formula & system & theory & remark & result \\
\hline
second transition state in the aqueous cleavage of the Si-O bond of SiH2(OSiH3)-OSiH3 (a cluster model of hydrogen silsesquioxane) by water & 3 further explicit waters, in pure water, associative path; at this point: H transfer & ωB97M-V/SMD//B3LYP-D4 & - & Wiberg bond index of the Si–O bond to the leaving group 0.54; partial charge on the central Si from IAO population analysis 1.36 e; IAO charge q(O) of the leaving atom -1.06 e \\
fourth transition state in the aqueous cleavage of the Si-O bond of Si(OH)F2-OSiH3 (a cluster model of SiO2) by acid hydrolysis with H3O⁺ & 3 further explicit waters, etchant at 1 mol/L, associative path; at this point: Si-O breaks and H transfer & ωB97M-V/SMD//B3LYP-D4 & - & Wiberg bond index of the Si–O bond to the leaving group 0.16; partial charge on the central Si from IAO population analysis 2.04 e; IAO charge q(O) of the leaving atom -0.88 e \\
second transition state in the aqueous cleavage of the Si-O bond of Si(OH)3-OGa(OH)2(H2O) (a cluster model of a silicate of Ga) by HF with H3O⁺ & 3 further explicit waters, etchant at 1 mol/L, its parts already together, associative path; at this point: 2 H transfers & ωB97M-V/SMD//B3LYP-D4 & - & Wiberg bond index of the Si–O bond to the leaving group 0.74; partial charge on the central Si from IAO population analysis 1.89 e; IAO charge q(O) of the leaving atom -1.02 e \\
third transition state in the aqueous cleavage of the Si-O bond of Si(OSi(OH)3)2(OH)-OSi(OH)3 (a cluster model of SiO2) by OH⁻ & 3 further explicit waters, etchant at 1 mol/L, associative path; at this point: Si-O breaks & ωB97M-V/SMD//B3LYP-D4 & - & Wiberg bond index of the Si–O bond to the leaving group 0.23; partial charge on the central Si from IAO population analysis 1.91 e; IAO charge q(O) of the leaving atom -1.04 e \\
second intermediate in the aqueous cleavage of the Si-O bond of Si(OH)-O at a corner of the prism Si6O9, on the edge between its two triangles, whose other corners bear H (a cluster model of SiO2) by HF2⁻ & 3 further explicit waters, etchant at 1 mol/L, associative path; at this point: adduct & ωB97M-V/SMD//B3LYP-D4 & - & Wiberg bond index of the Si–O bond to the leaving group 0.44; partial charge on the central Si from IAO population analysis 1.87 e; IAO charge q(O) of the leaving atom -0.97 e \\
intermediate (INT) along the aqueous-phase pathway for Si–O bond breaking by the OH⁻ anion in the Si(OH)F2-OSiH3 cluster model of SiO2 & 3 further explicit waters, etchant at 1 mol/L, associative path; at this point: adduct & ωB97M-V/SMD//B3LYP-D4 & - & Wiberg bond index of the Si–O bond to the leaving group 0.67; partial charge on the central Si from IAO population analysis 1.95 e; IAO charge q(O) of the leaving atom -1.03 e \\
first intermediate in the aqueous cleavage of the Si-O bond of SiF3-OB(OH)3⁻ (a cluster model of borosilicate glass) by HF2⁻ & 3 further explicit waters, etchant at 1 mol/L, associative path; at this point: adduct & ωB97M-V/SMD//B3LYP-D4 & continuum solvation is poor at so high a charge & Wiberg bond index of the Si–O bond to the leaving group 0.74; partial charge on the central Si from IAO population analysis 2.03 e; IAO charge q(O) of the leaving atom -0.91 e \\
first intermediate in the aqueous cleavage of the Si-O bond of SiF3-OSiH3 (a cluster model of SiO2) by OH⁻ with N(CH3)4⁺ & 3 further explicit waters, etchant at 1 mol/L, its parts already together, associative path; at this point: adduct & ωB97M-V/SMD//B3LYP-D4 & - & Wiberg bond index of the Si–O bond to the leaving group 0.64; partial charge on the central Si from IAO population analysis 1.98 e; IAO charge q(O) of the leaving atom -1.01 e \\
the second transition state in the aqueous cleavage of the Si-O bond of Si(CH3)(OH)2-OSiH3 (a cluster model of a low-k organosilicate) by OH⁻ with N(CH3)4⁺ & 3 further explicit waters, etchant at 1 mol/L, its parts already together, associative path; at this point: Si-O breaks & ωB97M-V/SMD//B3LYP-D4 & - & Wiberg bond index of the Si–O bond to the leaving group 0.22; partial charge on the central Si from IAO population analysis 1.79 e; IAO charge q(O) of the leaving atom -1.05 e \\
the first transition state in the aqueous cleavage of the Si-O bond of Si(CH3)3-OSi(OH)3 (a cluster model of a silylated oxide or low-k film) by OH⁻ & 3 further explicit waters, etchant at 1 mol/L, associative path; at this point: Si-O forms & ωB97M-V/SMD//B3LYP-D4 & - & Wiberg bond index of the Si–O bond to the leaving group 0.57; partial charge on the central Si from IAO population analysis 1.52 e; IAO charge q(O) of the leaving atom -1.03 e; Wiberg index of the developing Si···O bond 0.18 \\
fourth transition state in the aqueous cleavage of the Si-O bond of Si(OSiH3)2(OH)-OSiH3 (a cluster model of SiO2) by water (helped by F⁻) & 3 further explicit waters, etchant at 1 mol/L, associative path; at this point: Si-O breaks & ωB97M-V/SMD//B3LYP-D4 & - & Wiberg bond index of the Si–O bond to the leaving group 0.23; partial charge on the central Si from IAO population analysis 1.88 e; IAO charge q(O) of the leaving atom -0.87 e \\
first transition state for Si–O bond cleavage in Si(OH)2F-OSiH3 (SiO2 cluster model) by H2SO4 in water & 3 further explicit waters, etchant at 1 mol/L, its parts already together, associative path; at this point: Si-O forms & ωB97M-V/SMD//B3LYP-D4 & - & Wiberg bond index of the Si–O bond to the leaving group 0.74; partial charge on the central Si from IAO population analysis 1.97 e; IAO charge q(O) of the leaving atom -1.02 e; Wiberg index of the developing Si···O bond 0.21 \\
first transition state in the aqueous cleavage of the Si-O bond of Si(OH)F2-OH by water & 3 further explicit waters, in pure water, associative path; at this point: Si-O forms & ωB97M-V/SMD//B3LYP-D4 & - & Wiberg bond index of the Si–O bond to the leaving group 0.80; partial charge on the central Si from IAO population analysis 2.01 e; IAO charge q(O) of the leaving atom -0.93 e; Wiberg index of the developing Si···O bond 0.20 \\
the second intermediate in the aqueous cleavage of the Si-O bond of Si(OH)3-OTi(OH)3 (a cluster model of a silicate of Ti) by acid hydrolysis with H3O⁺ & 3 further explicit waters, etchant at 1 mol/L, associative path; at this point: adduct & ωB97M-V/SMD//B3LYP-D4 & - & Wiberg bond index of the Si–O bond to the leaving group 0.44; partial charge on the central Si from IAO population analysis 1.88 e; IAO charge q(O) of the leaving atom -0.68 e \\
third transition state in the aqueous cleavage of the Si-O bond of Si(OH)2F-OSi(OH)3 (a cluster model of SiO2) by water (helped by H2PO4⁻) & 3 further explicit waters, etchant at 1 mol/L, associative path; at this point: H transfer & ωB97M-V/SMD//B3LYP-D4 & - & Wiberg bond index of the Si–O bond to the leaving group 0.42; partial charge on the central Si from IAO population analysis 1.91 e; IAO charge q(O) of the leaving atom -0.93 e \\
fourth intermediate in the aqueous cleavage of the Si-O bond of Si(NHSiH3)2(OH)-OSiH3 (a cluster model of silicon oxynitride) by H3PO4 & 3 further explicit waters, etchant at 1 mol/L, associative path; at this point: adduct & ωB97M-V/SMD//B3LYP-D4 & - & Wiberg bond index of the Si–O bond to the leaving group 0.53; partial charge on the central Si from IAO population analysis 1.77 e; IAO charge q(O) of the leaving atom -0.99 e \\
the first transition state in the aqueous cleavage of the Si-O bond of Si(OSiH3)F2-OSiH3 (a cluster model of SiO2) by HF with H3PO4 & 3 further explicit waters, etchant at 1 mol/L, its parts already together, associative path; at this point: Si-F forms & ωB97M-V/SMD//B3LYP-D4 & - & Wiberg bond index of the Si–O bond to the leaving group 0.72; partial charge on the central Si from IAO population analysis 2.02 e; IAO charge q(O) of the leaving atom -1.01 e; Wiberg index of the developing Si···F bond 0.18 \\
intermediate in the aqueous cleavage of the Si-O bond of Si(OPO(OH)2)(OSiH3)2-OSiH3 (a cluster model of SiO2) by OH⁻ & 3 further explicit waters, etchant at 1 mol/L, associative path; at this point: adduct & ωB97M-V/SMD//B3LYP-D4 & - & Wiberg bond index of the Si–O bond to the leaving group 0.68; partial charge on the central Si from IAO population analysis 1.86 e; IAO charge q(O) of the leaving atom -1.01 e \\
first transition state in the aqueous cleavage of the Si-O bond of Si(CH2SiH3)(OH)2-OSiH3 (a cluster model of a low-k film or a silane's monolayer) by HF2⁻ & 3 further explicit waters, etchant at 1 mol/L, associative path; at this point: Si-F forms and H transfer & ωB97M-V/SMD//B3LYP-D4 & - & Wiberg bond index of the Si–O bond to the leaving group 0.72; partial charge on the central Si from IAO population analysis 1.82 e; IAO charge q(O) of the leaving atom -1.01 e; Wiberg index of the developing Si···F bond 0.15 \\
third transition state in the aqueous cleavage of the Si-O bond of SiF3-OB(OH)3⁻ (a cluster model of borosilicate glass) by water & 3 further explicit waters, in pure water, associative path; at this point: H transfer & ωB97M-V/SMD//B3LYP-D4 & - & Wiberg bond index of the Si–O bond to the leaving group 0.63; partial charge on the central Si from IAO population analysis 2.00 e; IAO charge q(O) of the leaving atom -0.83 e \\
second transition state in the aqueous cleavage of the Si-O bond of SiH2(OSiH3)-OSiH3 (a cluster model of hydrogen silsesquioxane) by water (helped by H3PO4) & 3 further explicit waters, etchant at 1 mol/L, associative path; at this point: Si-O breaks and H transfer & ωB97M-V/SMD//B3LYP-D4 & - & Wiberg bond index of the Si–O bond to the leaving group 0.38; partial charge on the central Si from IAO population analysis 1.33 e; IAO charge q(O) of the leaving atom -0.91 e \\
the first transition state in the aqueous cleavage of the Si-O bond of Si(NH2)2(OH)-OSiH3 (a cluster model of silicon oxynitride) by water (helped by H3PO4) & 3 further explicit waters, etchant at 1 mol/L, associative path; at this point: Si-O forms and H transfer & ωB97M-V/SMD//B3LYP-D4 & the vibrations don't confirm a saddle & Wiberg bond index of the Si–O bond to the leaving group 0.71; partial charge on the central Si from IAO population analysis 1.82 e; IAO charge q(O) of the leaving atom -1.02 e; Wiberg index of the developing Si···O bond 0.28 \\
second transition state in the aqueous cleavage of the Si-O bond of Si(OSiH3)3-OH (a cluster model of SiO2) by two HF & 3 further explicit waters, etchant at 1 mol/L, its parts already together, associative path; at this point: 2 H transfers & ωB97M-V/SMD//B3LYP-D4 & - & Wiberg bond index of the Si–O bond to the leaving group 0.64; partial charge on the central Si from IAO population analysis 1.90 e; IAO charge q(O) of the leaving atom -0.81 e \\
intermediate in the aqueous cleavage of the Si-O bond of Si(CH(CH3)2)(OH)2-OSiH3 (a cluster model of a low-k film or a silane's monolayer) by water (helped by H3PO4) & 3 further explicit waters, etchant at 1 mol/L, associative path; at this point: adduct & ωB97M-V/SMD//B3LYP-D4 & - & Wiberg bond index of the Si–O bond to the leaving group 0.40; partial charge on the central Si from IAO population analysis 1.76 e; IAO charge q(O) of the leaving atom -0.84 e \\